DFT results

A Gd dopant on a La site (GdLa) in hexagonal La2O3 was studied in DFT (r2SCAN), where its d_min(Gd–O), q = +2 equals 2.21 Å and its distance of the Gd atom from the lattice site, charge +2 equals 0.32 Å.

Within DFT (r2SCAN), a Gd dopant on a Mg site (GdMg) in MgO is found to have a d_min(Gd–O), q = +1 of 2.22 Å, a distance of the Gd atom from the lattice site, charge +1 of 0.00 Å, a d_min(Gd–O), q = 0 of 2.23 Å and a distance of the Gd atom from the lattice site, charge 0 of 0.01 Å.

Within hybrid DFT (HSE06), a Gd dopant on a Ga site (GdGa) in alpha-Ga2O3 is found to have a d_min(Gd–O), q = +2 of 2.09 Å, a distance of the Gd atom from the lattice site, charge +2 of 0.56 Å, a d_min(Gd–O), q = +1 of 2.14 Å, a distance of the Gd atom from the lattice site, charge +1 of 0.35 Å, a d_min(Gd–O), q = 0 of 2.11 Å and a distance of the Gd atom from the lattice site, charge 0 of 0.31 Å.

Within DFT (r2SCAN), a Gd dopant on a Cu site (GdCu) in Cu2O [No. 224] is found to have a d_min(Gd–O), q = +2 of 2.17 Å and a distance of the Gd atom from the lattice site, charge +2 of 1.06 Å.

Gd on Zr's site in HfZrO4 [P-1] (an ordered alloy) was studied in DD-RSH-CAM, where its d_min(Gd–O), q = +1 equals 2.19 Å, its distance of the Gd atom from the lattice site, charge +1 equals 0.20 Å, its d_min(Gd–O), q = -1 equals 2.19 Å and its distance of the Gd atom from the lattice site, charge -1 equals 0.06 Å.